At the r2SCAN level, a fluorite-type lanthanum dihydride(1 1 0) slab [Fm-3m] (5.9 Å thick) shows a D(E) averaged from about 0.2 eV below to about 0.2 eV above E_F of 0.368 states/eV per atom. According to PBE, Li3NaNb2O12Ta2 [Cm] (remark: doubtful) has a hole effective mass (harmonic mean over directions) of 3.735 m_0. At the PBE level, Br2CrGaS2 [Pmm2] shows a magnetization M of 0.5 Bohr magnetons per atom. According to LDA, a freestanding sheet of HfSSe [P2/m] (2 layers thick) has an electron affinity χ of 5.5 eV. At the PBEsol level, the zirconium tantalum titanium silicide Zr2TaTiSi8 [C222] shows an atomic volume of 15 Å³/atom. At the PBE level, copper shows a D(E) averaged from about 0.2 eV below to about 0.2 eV above E_F of 0.299 states/eV per atom and an average Fermi velocity of 10.89 10⁵ m/s. According to r2SCAN+rVV10, the (100) surface of ZrTi5N6 [C2/m] (12.8 Å film) has an electron work function of 2.9 eV. According to PBE, the (100) surface of AgIn [C2/m] (7.2 Å film) (remark: doubtful) has a D(E) averaged from about 0.2 eV below to about 0.2 eV above E_F of 0.477 states/eV per atom. According to PBEsol, N2OZr2 [Cm] has a ρ_calc of 6.300 g/cm^3, an average nearest-neighbor distance ⟨d_NN⟩ of 2.123 Å, a lattice parameter a of 13.42 Å, a length of lattice vector b of 3.300 Å, a c lattice constant of 8.205 Å and a β angle of the conventional unit cell of 99.77 °. According to LAK, AlGa3P2As2 [Pm] (remark: doubtful: it includes the strain energy of another functional's geometry) has a formation enthalpy of -0.5 eV per atom. At the PBE level, Sb at the Sn position in Ge4SiSn3 [P-43m] (1 in every 12 substituted) (remark: doubtful) shows a D(E) averaged from about 0.4 eV below to about 0.4 eV above E_F of 0.139 states/eV per atom. According to PBEsol, the (001) surface of Ru2Al3 [I4/mmm] (14.4 Å film) has a computed energy gap of 0.0 eV. At the PBE level, a CSc2Se(11-20) slab [P3m1] (5.7 Å thick) shows a computed minimum direct energy gap of 0.947 eV. According to PBEsol, the (100) surface of Ba2PdO3 [Immm] (7.7 Å film) (remark: doubtful: it includes the strain energy of another functional's geometry) has a surface energy σ of 1.1 J/m^2. At the PBE level, a neutral Sn interstitial in silver gallium tin oxide AgGaSn2O6 [R3] (pure-element reservoirs, 40-atom supercell) shows an E_form of 3.5 eV. At the BLYP level, BiO14Sb3Sn4 [R-3m] (remark: doubtful) shows a CBM effective mass of 0.42 m_0.